formula, symmetry, method, valence-band deformation potential [eV]
SrTiGeO5, "P21/c, no. 14", "strained cells' levels (r²SCAN, without spin-orbit coupling)", 1.4